Computed values

- barium thorium sulfide BaThS₃ (Cmcm): a calculation of effective masses (r2SCAN on HSE06's structure, without spin-orbit coupling) hole effective mass in the lightest direction 1.05 m_0, largest principal effective mass of holes 3.72 m_0, separation ΔE between the top valence band and the next lower band at the hole band edge 0.00 eV, minimum CB to CB+1 separation ΔE_min around the CBM 0.44 eV, smallest energy separation to the next band among states near the valence band maximum 0.00 eV
- SrPdGa₃ intermetallic (Cmcm): r2SCAN, for the best-conducting or the mean polarisation lowest plasmon energy ħω_p (highest-conductivity or averaged polarization) 12.49 eV
- ZnPd(CN)₄ (P4₂/mcm): r2SCAN meta-GGA magnetic moment per atom 0.0 μB per atom
- RbNaAl2Te4 (I422): r2SCAN+rVV10 average volume per atom 31 Å3/atom
- LiAsF₆ (R3̄): r2SCAN+rVV10 frequency of the lowest-lying optical mode 126 1/cm, ω_max(Γ) with LO–TO splitting 759 1/cm, ν(Li) for oscillation in unison with its own images 343 1/cm
- SbCl₃ (Pnma): HSE06 hybrid DFT theoretical band gap 4.6 eV
- Sc₂Br₃Cl₃ (R3): HSE06 hybrid DFT theoretical band gap 4.5 eV
- calcium gold arsenide Ca₂AuAs (Fm3̄m): r2SCAN meta-GGA static k value 50
- barium palladium arsenide BaPdAs (P6₃/mmc): DFT (PBEsol) 300 K nanowire resistivity for a square cross section 8 nm on a side 38.1 μΩ-cm
- delta-AuSn (P63/mmc): DFT (PBEsol) ratio of the largest to the smallest principal resistivity 1.40, smallest principal value of the phonon-limited resistivity tensor at 300 K 9.91 μΩ-cm, 300 K nanowire resistivity for a square cross section 8 nm on a side 23.9 μΩ-cm, electron mean free time in the Drude model at 300 K 8.3 fs, Drude plasma frequency ωp from PBEsol 7.35 eV, phonon-limited electrical resistivity at 77 K from the Ziman formula 2.48 μΩ-cm
- SrMg(CO₃)₂ (R3̄): r2SCAN meta-GGA density ρ 3.36 g/cc, energy relative to competing phases 10 meV/atom, cohesive energy per atom 5.91 eV per atom
- L10 NiZn, wavelength: 633, thickness: 10: r2SCAN, from the optical spectrum ħω_p (Drude) 6.21 eV
- Rb₂RhCl₄F (P4/mmm): r2SCAN+rVV10 density ρ 3.36 g/cc, energy relative to competing phases 56 meV/atom, cohesive energy per atom 3.49 eV per atom
- SrLaO2 (P4/nmm): r2SCAN meta-GGA ΔHf -3.0 eV per atom
- Zn₂GaSbN₄ (Pc), temperature: 300, mass of: Sb, mass: 72.6: Boltzmann equation in r2SCAN, with Sb's mass set to 72.6 r2SCAN Boltzmann-transport lattice thermal conductivity κ_lat at 300 K, averaged over x, y and z, with the mass of one element artificially changed 55.66 W/m-K, largest principal value of the r2SCAN BTE lattice thermal conductivity tensor at 300 K with the mass of one element artificially altered 59.90 W/m-K, r2SCAN BTE phonon thermal conductivity κph in the direction of poorest heat conduction at 300 K, with one element assigned a different mass 51.95 W/m-K, ratio of maximum to minimum directional lattice thermal conductivity at 300 K from the Boltzmann transport equation with r2SCAN and an altered atomic mass for one element 1.15, κ_lat (avg., isotopically pure, 300 K, r2SCAN-BTE, mass of one element modified) 58.78 W/m-K, mean phonon Γ/ω at 300 K (r2SCAN BTE, atomic mass of one species altered) 0.7 %
- Rb3Lu2(AsO4)3 (C2/c): r2SCAN, of the electrons alone, at long wavelengths refractive index 1.689, birefringence 0.033